Crystal; Case; Method; Remark; Result
InGaZnO4 (R3m) with Ge on 25% of the In sites (3.1×10²¹ cm⁻³); crystal with Ga and Zn in separate layers, periodic array of neutral dopants, at the undoped r2SCAN lattice, no spin-orbit coupling; TASK on r²SCAN geometries; the same calculation in HSE06 missed its lab check; "rise of the absorption edge (undoped host with as many electrons in rigid bands) 1.906 eV; optical effective mass (undoped host with as many electrons in rigid bands) 0.655 m_e; unscreened plasma energy (undoped host with as many electrons in rigid bands) 2.54 eV"
the aqueous cleavage of the Si-Sn bond of SiH2(OH)-SnH3 (a cluster model of SiGeSn) by OH⁻; 3 further explicit waters, etchant at 1 mol/L, associative path; r²SCAN-D4/SMD//B3LYP-D4; "this method missed its lab check; the change with temperature is unreliable"; log10 of the Eyring rate per bond in s⁻¹ (80 °C, 1 mol/L of etchant) 4.3